DFT results

compound  symmetry  case  theory  cell volume per atom [Å3/atom]
Cd<sub>5</sub>ZnS<sub>5</sub>Se  P3m1  at 0.5 gigapascals  r²SCAN  24.8